First-principles data

## Ba1 Ge2 Ru3 (10-11) surface (P6/mmm)
r²SCAN results
E_surf: 1.42 J/m²

## Pb3 S2 Se1 (I4/mmm)
HSE results
calculated Eg (direct): 0.80 eV

## NiSnO3 (R-3)
r2SCAN+rVV10 results
shear modulus of elasticity: 83 GPa
Young's modulus E: 218 GPa

## Ag3TaS4 (I-42m)
r2SCAN+rVV10 results
mass density: 5.68 g/cm3
decomposition energy ΔEd (compound minus competing phases): 22 meV per atom
atomization energy per atom: 4.27 eV atom⁻¹